Computed values

With LAK, we obtain for triclinic Pt₃S₂Se₆ in P1 a calculated band gap of 0.00 eV. With SCAN+rVV10, we obtain for GdNi4In in F-43m a calculated band gap of 0.00 eV. Calculations on tetragonal MgPt₂Sb₂Y in P4̄m2 with DFT-HSE06 yield a calculated band gap of 0.00 eV. Calculations on trigonal Nb₂Ru in P3̄m1 with r2SCAN+rVV10 yield a calculated band gap of 0.00 eV.